Simulation summary

According to DFT (PBEsol), HfSi2O6 (C2/c) (remark: doubtful) has a hole mass (harmonic mean over directions) of 2.587 m_e.